First-principles data

At the PBEsol level, the neutral Va_N defect in cubic In₄NP₃ in P4̄3m, no. 215 (32 atoms per supercell, pure elements as reference) (remark: doubtful: it includes the strain energy of another functional's geometry) shows a formation enthalpy of 1.41 eV. According to PET-MAD-S 1.6 (machine-learned potential), the neutral Va_Ti defect (site 1 of 2) in monoclinic C₃Hf₂N₃Ti₄ in C2, no. 5 (36 atoms per supercell, pure elements as reference) has a formation enthalpy of 5.64 eV. At the PBE+D3(BJ) level, a neutral S vacancy (next to 1 Si and 2 Sn) in SnSiS2Se2 in Pm (24-atom cell, from the pure elements) shows a formation enthalpy of 1.61 eV. According to PBEsol, a neutral Ru vacancy in CsCl-type RuSi in Pm-3m (32-atom cell, Si-rich) has a formation enthalpy of 0.86 eV. At the LDA level, the neutral Fᵢ defect in monoclinic GeSi₃ in C2, no. 5 (24-atom cell, Si-rich growth conditions) (remark: doubtful: it includes the strain energy of another functional's geometry) shows a formation enthalpy of -2.68 eV. According to SevenNet-l3i5 (machine-learned potential), the neutral Ga_Ag defect in rhombohedral AgGaO₆Sn₂ in R3, no. 146 (40 atoms per supercell, pure elements as reference) has a formation enthalpy of -1.56 eV. At the PBE level, the neutral Zn_Ga defect in rhombohedral InGaZnO₄ (IGZO) in R3m, no. 160 (28 atoms per supercell, pure elements as reference) (remark: doubtful: it includes the strain energy of another functional's geometry) shows a formation enthalpy of 2.49 eV. According to PBEsol, the neutral Y_Ta defect in M'-yttrium tantalate in P2/c, no. 13 (24 atoms per supercell, pure elements as reference) has a formation enthalpy of 4.04 eV. According to PBE+D3, the neutral Va_Ge defect (next to 4 Sn) in monoclinic GeSn in P2₁/m, no. 11 (24-atom cell, Sn-rich growth conditions) (remark: doubtful: it includes the strain energy of another functional's geometry) has a formation enthalpy of 1.35 eV. At the MACE-MPA-0 (machine-learned potential) level, a neutral Ge vacancy (site 7 of 9) in SnGe9 in Cm (30-atom cell, Sn-rich) shows a formation enthalpy of 1.32 eV. According to r²SCAN+rVV10, the neutral Va_S defect in 1T-niobium disulfide (biaxially strained by +1% in the (0001) plane, supercell of 27 atoms, niobium-rich) (remark: doubtful: it includes the strain energy of another functional's geometry) has a formation enthalpy of 0.18 eV. At the PBE+SOC level, a neutral Se-on-Te antisite (site 2 of 3) in a sheet of Sb4SeTe5 (20-atom cell, from the pure elements) (remark: doubtful: it includes the strain energy of another functional's geometry) shows a formation enthalpy of -0.19 eV. At the PBE level, the neutral Va_Hf defect (site 1 of 3) in triclinic Hf₃O₈Zr in P1, no. 1 (24 atoms per supercell, pure elements as reference) (remark: doubtful) shows a formation enthalpy of 15.63 eV. At the SevenNet-0+D3(BJ) (machine-learned potential) level, the neutral Al_As defect in AlAs (aluminum arsenide) (32-atom cell, As-rich growth conditions) shows a formation enthalpy of 3.33 eV. At the PBE level, the neutral Nᵢ defect in rhombohedral Al₃C₃Zn in R3m, no. 160 (28 atoms per supercell, pure elements as reference) (remark: doubtful: it includes the strain energy of another functional's geometry) shows a formation enthalpy of -0.20 eV. At the AM05 level, the neutral Va_Mg defect in trigonal CdMgO₃Zn in P3m1, no. 156 (24 atoms per supercell, pure elements as reference) (remark: doubtful: it includes the strain energy of another functional's geometry) shows a formation enthalpy of 8.22 eV. At the PBE+D3(BJ) level, the neutral Va_Se defect in trigonal S₃SeSnZr in P3m1, no. 156 (24 atoms per supercell, pure elements as reference) shows a formation enthalpy of 1.47 eV. According to PBEsol, the neutral Va_Rh defect in L12 Rh₃Ti (32-atom cell, Ti-rich growth conditions) has a formation enthalpy of 1.98 eV. At the LDA level, the neutral Al_In defect (site 3 of 3) in trigonal Al₂GaIn₃N₆ in P3m1, no. 156 (36 atoms per supercell, pure elements as reference) (remark: doubtful: it includes the strain energy of another functional's geometry) shows a formation enthalpy of -3.09 eV. At the PBE level, the neutral Va_Ge defect (site 1 of 3) in monoclinic Ge₃N₈Si₃ in Pm, no. 6 (28 atoms per supercell, pure elements as reference) (remark: doubtful: it includes the strain energy of another functional's geometry) shows a formation enthalpy of 8.57 eV. According to r2SCAN, a neutral Ru-on-Ge antisite in RuGe in Pm-3m (32-atom cell, Ru-rich) (remark: doubtful) has a formation enthalpy of 1.52 eV. According to MACE-MPA-0 (machine-learned potential), a neutral Cu interstitial in Al3P2As in P3m1 (24-atom cell, from the pure elements) has a formation enthalpy of 1.35 eV. According to MACE-MPA-0+D3(BJ) (machine-learned potential), the neutral Va_Zr defect in tetragonal zirconium oxysulfide (24 atoms per supercell, pure elements as reference) has a formation enthalpy of 7.32 eV. At the PET-OMAD-S (machine-learned potential) level, the neutral Va_C defect (site 1 of 3) in rhombohedral C₅NbTa₄ in R3̄m, no. 166 (40 atoms per supercell, pure elements as reference) shows a formation enthalpy of 0.21 eV.